crystal  case  theory  remark  unrelaxed binding energy of Mg (cost of removal as a neutral atom, all atoms fixed) [eV]
bare MgO(100) modified by 2:1 F-for-O replacement (5.7/nm²)  recoil ejection of Mg from the surface, outward kick perpendicular to the surface on the Mg atom (3 Mg-O plus 2 Mg-F surface bonds, 2.27 Å below the top atom), 1.41 nm² supercell at 0 K  r2SCAN+rVV10 on r2SCAN geometries  not checked against measurements  11.75